DFT results

When orthorhombic ThMn₃Al₂ (Cmmm) is calculated with r2SCAN, from the Fermi surface, the mean plasma frequency is 3.57 eV. When tetragonal Pt₂Be₃ (I4/mmm) is calculated with r2SCAN+rVV10, from the Fermi surface, the mean plasma frequency is 5.79 eV.